Calculated properties

When Co3RuPd4Si4 [I-42m] is calculated with r²SCAN+rVV10 (remark: doubtful: the cell and its end members may not have kept one structure), the energy of mixing from CoPdSi and RuPdSi in the P4/nmm structure is -11.01 meV/atom.